[HSE06 hybrid DFT] zinc-blende GaAs, vacancy-Cu pair (V_{As}–Cu_{Ga}), in its lowest form at each charge: relaxation volume of the defect with charge +1, electron chemical potential at the VBM = 14.6 Å³, relaxation volume in charge state +1 with the Fermi level at the conduction band minimum = 33.3 Å³, rate of change of the formation energy with equibiaxial tensile strain in (001), charge +1, Fermi level at the top of the valence band = -75 meV/%, lowest slope of formation energy vs. tensile strain among defect orientations, uniaxial stress along [110], charge +1, Fermi level at the valence band maximum = -55 meV/%, maximum strain derivative of the defect formation energy over orientations, uniaxial tension along [110], charge state +1, Fermi level at the VBM = -19 meV/%
[HISS] near-interface Ge dangling bond backed by three Ge, Al2O3 on Ge(001), 0.6 Å into the Ge from interface 2, the lower (001) face of Ge against Al2O3, total charge +1, reaction: Ge-H + H on an anion → bare Ge + H2 (remark: one path at one site in one model; a doubtful saddle; no saddle lies above both ends; not checked against measurements): saddle-point energy measured from the separated neutral dangling bond, H2 in vacuum and a hole at the valence band maximum of germanium = 0.20 eV
[ωB97M(2)//PBE0-D3(BJ)] the gas-phase reaction Al(vinyl)Cl2 → AlHCl2 + C2H2 (remark: not checked against measurements): H_TS − H_reactants at 298 K, single step = 212.4 kJ mol⁻¹
[CCSD(T)-corrected RPA+rSE//r2SCAN+rVV10] HF adsorbed on OH-terminated amorphous SiO2 (4.1 OH nm⁻²), coverage 0.69 per nm², intact (remark: not checked against measurements; one small patch, and a learned potential made the glass; the surface is metastable, as it has a lower form): electronic adsorption energy ΔE_ads, exothermic negative = -0.63 eV
[binary-encounter-Bethe (BEB) theory on Hartree-Fock orbitals with an ωB97M-V threshold] gaseous GaMe2(NH3), name: amminedimethylgallium (remark: not checked against measurements): total electron impact ionisation cross-section at 8 eV = 0.586 Å², total electron impact ionisation cross-section at 10 eV = 1.12 Å², total electron impact ionisation cross-section at 12 eV = 1.80 Å², total electron impact ionisation cross-section at 15 eV = 3.08 Å², total electron impact ionisation cross-section at 20 eV = 5.78 Å², total electron impact ionisation cross-section at 30 eV = 9.51 Å²
[HSE06 on r2SCAN geometries] a-InGaZnO4 (low density, 5.24 g/cc), O atom (bonded to 2 In, 1 Ga and 1 Zn at 1.86 to 2.53 Å), defect-free, quenched sample 3 (remark: such values missed their lab check; a learned potential made the glass): ¹⁷O C_Q = -3.81 MHz
[GGA-PBEsol] Bi2GaLa in #191, r2SCAN structure (remark: without dispersion, so weakly bound layers or chains may lie too far apart): resistivity–mean free path product for transport along a, constant-λ approximation = 47.8 ×10⁻¹⁶ Ω m², product of bulk resistivity and electron mean free path for current along c, with constant mean free path = 19.4 ×10⁻¹⁶ Ω m², ρ·λ (constant-MFP model, with ρ taken as 3/Tr σ) = 32.1 ×10⁻¹⁶ Ω m²
[r2SCAN meta-GGA] face-centred cubic Rh(001) / Cl / face-centred cubic Rh(001) stack with Cl at 6.9 × 10¹⁴ cm⁻², listed from the bottom up, close-packed rows parallel (remark: an idealized interface): chlorine net Bader charge per unit area = -3.0 e/nm²